Within PBE0-D3(BJ), gaseous Zr(NMe2)(OMe)3 is found to have a Zr-N distance (centre to ligand) of 2.045 Å, a Zr-O distance (centre to ligand) of 1.929 Å, an intrinsic atomic orbital charge on the central Zr of 1.56 e and a Bader charge on the central Zr of 2.58 e. the Σ3 (110)/(114)[1-10] asymmetric tilt grain boundary in rock-salt TiN was studied in RPBE (remark: not checked against measurements), where its work of separation equals 2.68 J/m². the [Fe(S₂O₃)(H₂O)₅]⁺ cation in water (octahedral, sextet, ligand bound by 1 S; ligand, in any protonation state: thiosulfate) was studied in B3LYP-D4/C-PCM with no outer waters, where its highest harmonic wavenumber equals 3814 cm-1. crystalline InGaZnO₄ (R3m) containing 7.7×10²⁰ cm⁻³ of substitutional Sn on 6.25% of the In positions (gallium and zinc occupying different crystal layers, neutral dopant superlattice, r2SCAN cell parameters of the undoped host, SOC excluded) was studied in LAK on r2SCAN geometries (remark: not checked against measurements), where its band velocity relative to the undoped band's (corrected for the array's band folding, at the Fermi surface) equals 0.99, its spectral weight kept by the unfolded band (at the Fermi surface) equals 98 %, its share of the band on Sn (at the Fermi surface) equals 2.8 % and its share of the band on the replaced atom before doping (at the Fermi surface) equals 1.8 %. Within r²SCAN, Br on Te's site at the coherent twin boundary on (111) in ZnTe in F-43m (a rotation twin, charge +1) (remark: not checked against measurements) is found to have a segregation energy (on the site nearest the fault plane, negative if bound, from the side of the polar fault on which the guest's energy is lower) of -0.011 eV. Within ωB97M-V//ωB97X-D3(BJ), the gas-phase dissociation Ta(NtBu)F3⁻ → TaF3⁻ + NtBu (remark: not checked against measurements) is found to have a dissociation energy at 0 K of 5.71 eV. Within HSE06-D3(BJ)//r2SCAN+rVV10, the reaction Al(hfac)2* + F* + Hhfac(g) → Al(hfac)3* + HF(g) at a top Al atom (originally bonded to 5 F) on glassy AlF₃ (1.39 nm² slab cell) (remark: not checked against measurements; a state may be metastable; crowded by its periodic images; one site of one small amorphous model) is found to have a reaction energy of the ligand's uptake of 0.72 eV. Within HSE06 + transition-state theory with a kT/h prefactor, regular Hf-O bond near the a-HfO₂/a-InGaZn₄O₇ interface (1.7 Å into the amorphous HfO2 from interface 2, total charge 0, reaction: among the atoms of Hf-O + HF, a step that breaks In-F, Zn-F, Hf-O, Hf-O and O-H and forms Zn-O, O-H, Hf-F and Hf-F) (remark: one path at one site in one model; a more direct path may be much lower; not checked against measurements) is found to have a log10 of the zero-point-corrected forward rate per second (at 125 °C) of -13.0, a log10 of the zero-point-corrected forward rate per second (at 400 °C) of -2.2, a log10 of the zero-point-corrected reverse rate per second (at 125 °C) of 0.1 and a log10 of the zero-point-corrected reverse rate per second (at 400 °C) of 5.6. InGaZnO₄ (R3m) containing 1.4×10²¹ cm⁻³ of Ge_Ga defects (11.1% of Ga sites) (gallium and zinc occupying different crystal layers, neutral dopant superlattice, r2SCAN cell parameters of the undoped host, SOC excluded) was studied in TASK on r2SCAN geometries (remark: not checked against measurements), where its dopant scattering potential for electrons (rms matrix element times cell volume, between states 0.73 Å⁻¹ apart and 1.51 eV from the band edge) equals 67 eV Å³. Within HSE06 on r2SCAN+rVV10 geometries, Pca21-phase Hf₀.₅Zr₀.₅O₂ doped with 3.12% Gd and 3.12% Ga (cation-site basis) and containing 1.56% compensating O vacancies (O-site basis) (stress-free, one Hf₁₅Zr₁₅GdGaO₆₃ SQS, homogeneous ferroelectric reversal, oxygen shifting across the cation planes via the Pbcm phase) (remark: 4f levels left out) is found to have a calculated band gap (at the transition state) of 5.0 eV. Within binary-encounter-Bethe (BEB) theory on Hartree-Fock orbitals with an ωB97M-V threshold, gaseous SiH2Et2 (name: diethylsilane) (remark: not checked against measurements) is found to have a total electron-impact ionization cross section at 12 eV of 0.275 Å², a total electron-impact ionization cross section at 15 eV of 1.61 Å², a total electron-impact ionization cross section at 20 eV of 5.07 Å², a total electron-impact ionization cross section at 30 eV of 10.2 Å², a total electron-impact ionization cross section at 50 eV of 14.2 Å² and a total electron-impact ionization cross section at 70 eV of 14.9 Å². A C atom (in C10H25HfN2O; bonded to 3 H and N; C-N 1.44 Å) of the adsorbed product of the step O-Hf(NEtMe)3* + tBuOH → O-Hf(NEtMe)2(OtBu)* + HNEtMe (earlier: Hf(NEtMe)4 binds at O-H and loses NEtMe as HNEtMe) on α-cristobalite SiO2(101) with 4.9 single silanols per nm² (coverage 0.61 per nm²) was studied in PBEsol ΔSCF on r2SCAN+rVV10 geometries (remark: not checked against measurements; the product may have lower forms), where its core-level C 1s binding-energy shift (relative to C bonded to 3 H and N in gaseous Hf(NEtMe)4) equals -0.13 eV.